NbCo4Pt5 in Pmmm; PBE; magnetization μ_0M (PBE): 0.65 T